Calculated properties

At the DFT (r2SCAN) level, Ti4CoO8 [#12] shows a N(E) within ~0.4 eV of E_F of 0.428 states/eV per atom, a spin polarisation near the Fermi level of -73.68 % and a maximum spin magnetic moment on a single atom of 2.149 μB.

According to DFT-PBEsol, Mo3Pt12Al [#123] has a N(E) within ~0.4 eV of E_F of 0.954 states/eV per atom, a spin polarisation near the Fermi level of 15.70 % and a maximum spin magnetic moment on a single atom of 1.348 μB.

At the vdW-DF-C09 level, Hg6Se5Te [#164] (in the unit cell of Sn6Se5Te) (remark: doubtful) shows a N(E) within ~0.4 eV of E_F of 0.450 states/eV per atom.

At the DFT-PBEsol level, Zr3InN2 [P63/mmc] (at 16 GPa) shows a N(E) within ~0.4 eV of E_F of 0.462 states/eV per atom.